DFT results

| formula | space group | system | method | volume [Å³/atom] |
|---|---|---|---|---|
| Ti$_2$ZrSi$_2$Ge | Cmmm, No. 65 | - | rSCAN | 16.2 |
| strontium lead titanium oxide SrPbTi$_2$O$_6$ | P4/mmm, No. 123 | (001)-plane biaxial strain: +1% | r2SCAN | 12.2 |